[transition-state theory on rev-vdW-DF2//r²SCAN+rVV10] bare (110) face of tungsten, triethylaluminium adsorbed on a full inhibitor layer of (dimethylamino)trimethylsilane (bound by SiMe3(NMe2) → SiC5H14N* + ½ H2; 2.0 per nm²), less one molecule per cell,, lateral cell area 1.48 nm², under 10 Pa of gas (remark: not checked against measurements; with estimated vibrations): base-10 logarithm of the equilibrium fractional coverage of the intact adsorbate at 250 °C, without reactions = 0.0
[transition-state theory on ωB97M-V//r²SCAN+rVV10] a-HfO2 (6.7 OH/nm²), tricarbonyl(trimethylenemethane)ruthenium adsorbed on a full inhibitor layer of acetic acid (bound by AcOH + OH* → C2H3O2* + H2O; 6.7 per nm²), lateral cell area 1.19 nm², under 10 Pa of gas (remark: not checked against measurements; one patch of a glass that a learned potential made; with estimated vibrations): base-10 logarithm of the equilibrium fractional coverage of the intact adsorbate at 250 °C, without reactions = -7.8
[transition-state theory on rev-vdW-DF2//r²SCAN+rVV10] a-Si3N4 with 4.3 NH2/nm² and 4.3 NH/nm², RuO4 adsorbed on a full inhibitor layer of 2,2,6,6-tetramethyl-3,5-heptanedione (enol) (bound by Hthd + NH2* → C11H19O2* + NH3; 1.7 per nm²), less one molecule per cell,, lateral cell area 1.16 nm², under 10 Pa of gas (remark: not checked against measurements; one patch of a glass that a learned potential made; the reference layer relaxed to a lower form; the slab has a lower form; with estimated vibrations): base-10 logarithm of the equilibrium fractional coverage of the intact adsorbate at 250 °C, without reactions = -5.8
[transition-state theory on rev-vdW-DF2//r²SCAN+rVV10] a-Al2O3 (7.2 OH/nm²), bis(tert-butylimido)bis(dimethylamido)molybdenum adsorbed, lateral cell area 2.22 nm², under 10 Pa of gas (remark: not checked against measurements; includes a surface proton's move; one patch of a glass that a learned potential made; the slab has a lower form): base-10 logarithm of the equilibrium fractional coverage of the intact adsorbate at 250 °C, without reactions = -8.4